{"formula": "Ir(CH2CHCH2)(CO)3 adsorbed on Ir(111)", "xc": "rev-vdW-DF2", "remark": "a bond is so stretched that an adsorbate may be little more than its pieces; a ligand is bound by another atom than usual; some starts fell apart, so it may be short-lived", "shortest bond from adsorbate Ir to surface Ir [Å]": 2.68, "shortest bond from adsorbate C to surface Ir [Å]": 1.95, "longest Ir-C bond length within the adsorbate [Å]": 2.26, "longest C-C bond length within the adsorbate [Å]": 1.43, "longest C-O bond length within the adsorbate [Å]": 1.24}